We ran transition-state theory on RPBE//r2SCAN+rVV10 on the reaction CH3* + H* → CH2* + H2(g) (elimination from an adsorbed fragment; the group's H leaves with the other site's H) at two bonded surface atoms (Ga-CH3 and N-H) on otherwise clean GaN(10-10) (1.32 nm² cell) (remark: not checked against measurements) and found that its log10 of the rate constant of crossing the barrier in s⁻¹ (700 °C) is -8.3, its log10 of the rate constant of crossing the barrier in s⁻¹ (900 °C) is -4.6 and its log10 of the rate constant of crossing the barrier in s⁻¹ (1100 °C) is -1.9.
When the reaction SiHCl* → Si* + HCl(g) (elimination from an adsorbed fragment; the group's Cl leaves with one of its own H atoms) bridging the two atoms of one dimer (Si and Si) on otherwise H-covered Si(001)-2×1 (2.36 nm² cell) is calculated with transition-state theory on HSE06-D3(BJ)//r2SCAN+rVV10 with a ωB97M-V cluster correction (remark: not checked against measurements), the log10 of the rate constant of crossing the barrier in s⁻¹ (400 °C) is -6.2, the log10 of the rate constant of crossing the barrier in s⁻¹ (600 °C) is -1.6, the log10 of the rate constant of crossing the barrier in s⁻¹ (800 °C) is 1.3 and the log10 of the rate constant of crossing the barrier in s⁻¹ (1000 °C) is 3.3.
When the reaction O-MoOCl3* + H2O → O-MoOCl2(OH)* + HCl (co-reactant's ligand exchange; following O-H* + MoOCl4 → O-MoOCl3* + HCl; the grafted Mo is bonded to one O of the surface) on hydroxylated α-cristobalite SiO₂(101) with 4.9 single silanols per nm² (1.63 nm² cell) is calculated with transition-state theory on ωB97M-V//r2SCAN+rVV10 (remark: r2SCAN+rVV10 missed its lab check on barriers; the products lie above the transition state), the log10 of the rate constant of crossing the barrier in s⁻¹ (from the adsorbed state, 300 °C) is 6.6 and the log10 of the rate constant of crossing the barrier in s⁻¹ (from the adsorbed state, 400 °C) is 7.4.
We ran transition-state theory on rev-vdW-DF2//r2SCAN+rVV10 on the reaction O-AlMe(OiPr)* → O-AlHMe* + Me2C=O (β-hydride elimination; following O-H* + AlMe2(OiPr) → O-AlMe(OiPr)* + CH4; the grafted Al is bonded to one O and one OH of the surface) on hydroxylated α-Al₂O₃ substrate, (0001) face, bridging OH site density 15.3 nm⁻² (1.37 nm² cell) (remark: not checked against measurements; a lower path may exist; the products lie above the transition state) and found that its log10 of the rate constant of crossing the barrier in s⁻¹ (100 °C) is -14.7, its log10 of the rate constant of crossing the barrier in s⁻¹ (200 °C) is -8.7, its log10 of the rate constant of crossing the barrier in s⁻¹ (300 °C) is -4.8 and its log10 of the rate constant of crossing the barrier in s⁻¹ (400 °C) is -2.0.
When the etch step *AlCl + *Cl → AlCl2(g) (the Al is an adatom, and takes Cl from the terrace) on (111) surface of aluminum carrying 0.9 Cl per nm² on the terrace (1.10 nm² cell) is calculated with transition-state theory on r2SCAN+rVV10 (remark: not checked against measurements; the products lie above the transition state; the saddle may be that of another motion), the log10 of the rate constant of crossing the barrier in s⁻¹ (25 °C) is 11.7, the log10 of the rate constant of crossing the barrier in s⁻¹ (250 °C) is 12.0 and the log10 of the rate constant of crossing the barrier in s⁻¹ (600 °C) is 12.2.
When the reaction H* + H* → H2(g) (recombinative desorption) at neighbouring atoms of two dimers in one row (Si-H and Sn-H) on Si(001) surface with a 2×1 surface unit cell and H termination (2.36 nm² cell) is calculated with transition-state theory on HSE06-D3(BJ)//r2SCAN+rVV10 with a ωB97M-V cluster correction (remark: r2SCAN+rVV10 missed its lab check on barriers), the log10 of the rate constant of crossing the barrier in s⁻¹ (400 °C) is -2.0, the log10 of the rate constant of crossing the barrier in s⁻¹ (600 °C) is 1.6, the log10 of the rate constant of crossing the barrier in s⁻¹ (800 °C) is 3.9 and the log10 of the rate constant of crossing the barrier in s⁻¹ (1000 °C) is 5.5.
When the reaction H* + H* → H2(g) (recombinative desorption) at the two atoms of one dimer (Si-H and Si-H) on otherwise clean Si0.5Ge0.5(001)-2×1, strained to the lattice of Si (−2.0%) (2.36 nm² cell) is calculated with transition-state theory on HSE06-D3(BJ)//r2SCAN+rVV10 (remark: r2SCAN+rVV10 missed its lab check on barriers; one random arrangement of the alloy), the log10 of the rate constant of crossing the barrier in s⁻¹ (400 °C) is -4.1, the log10 of the rate constant of crossing the barrier in s⁻¹ (600 °C) is -0.1, the log10 of the rate constant of crossing the barrier in s⁻¹ (800 °C) is 2.5 and the log10 of the rate constant of crossing the barrier in s⁻¹ (1000 °C) is 4.2.
We ran transition-state theory on r2SCAN+rVV10 on the ligand transfer F* + Si(CH3)4 → CH3* + SiF(CH3)3, which hands CH3 to a top Zn atom (originally bonded to 5 F) on (110)-oriented ZnF₂ surface (1.65 nm² cell) (remark: this method missed its lab check on barriers) and found that its log10 of the rate constant of crossing the barrier in s⁻¹ (from the adsorbed state, 150 °C) is -8.1, its log10 of the rate constant of crossing the barrier in s⁻¹ (from the adsorbed state, 250 °C) is -4.0 and its log10 of the rate constant of crossing the barrier in s⁻¹ (from the adsorbed state, 350 °C) is -1.3.
When the reaction H* + H* → H2(g) (recombinative desorption) at neighbouring atoms of two dimers in one row (Si-H and Si-H) on otherwise clean Si(001)-(2×1) with the first atom dimerised to one C atom (2.36 nm² cell) is calculated with transition-state theory on r2SCAN+rVV10 (remark: this method missed its lab check on barriers), the log10 of the rate constant of crossing the barrier in s⁻¹ (400 °C) is -2.3, the log10 of the rate constant of crossing the barrier in s⁻¹ (600 °C) is 1.3, the log10 of the rate constant of crossing the barrier in s⁻¹ (800 °C) is 3.5 and the log10 of the rate constant of crossing the barrier in s⁻¹ (1000 °C) is 5.1.
We ran transition-state theory on rev-vdW-DF2//r2SCAN+rVV10 on the reaction NMe2* → NMe* + CH3* (ligand's decomposition on a metal; following HNMe2 → NMe2* + H) on uncovered Mo(110) surface (1.12 nm² cell) and found that its log10 of the rate constant of crossing the barrier in s⁻¹ (100 °C) is -3.5, its log10 of the rate constant of crossing the barrier in s⁻¹ (200 °C) is 0.1, its log10 of the rate constant of crossing the barrier in s⁻¹ (300 °C) is 2.4 and its log10 of the rate constant of crossing the barrier in s⁻¹ (400 °C) is 4.0.
When the reaction O-H* + O-Hf(OH)3* → (O)2Hf(OH)2* + H2O (condensation; following O-H* + HfCl4 → O-HfCl3* + HCl and then O-HfCl3* + H2O → O-HfCl2(OH)* + HCl and then O-HfCl2(OH)* + H2O → O-HfCl(OH)2* + HCl and then O-HfCl(OH)2* + H2O → O-Hf(OH)3* + HCl; the grafted Hf is bonded to two O and one OH of the surface) on hydroxylated monoclinic HfO2(-111), with 2.3 terminal OH and 2.3 bridging OH per nm² (1.31 nm² cell) is calculated with transition-state theory on r2SCAN+rVV10 (remark: not checked against measurements; the products lie above the transition state), the log10 of the rate constant of crossing the barrier in s⁻¹ (100 °C) is 1.6, the log10 of the rate constant of crossing the barrier in s⁻¹ (200 °C) is 3.9, the log10 of the rate constant of crossing the barrier in s⁻¹ (300 °C) is 5.5 and the log10 of the rate constant of crossing the barrier in s⁻¹ (400 °C) is 6.6.
When the etch step (*N)SiF3 + HF(g) + H2O(g) → *NH + H2O(g) + SiF4(g) (HF breaking the last Si-N back bond, with H2O as the proton's relay; once the site has reacted with 2 HF) on β-Si₃N₄(0001) with OH and NH coverages of 6.0 and 6.0 nm⁻² (1.50 nm² cell) is calculated with transition-state theory on HSE06-D3(BJ)//r2SCAN+rVV10 (remark: r2SCAN+rVV10 missed its lab check on barriers; the surface is metastable, as it has a lower form), the log10 of the rate constant of crossing the barrier in s⁻¹ (from the adsorbed state, 25 °C) is -9.9, the log10 of the rate constant of crossing the barrier in s⁻¹ (from the adsorbed state, 250 °C) is -0.8 and the log10 of the rate constant of crossing the barrier in s⁻¹ (from the adsorbed state, 600 °C) is 4.1.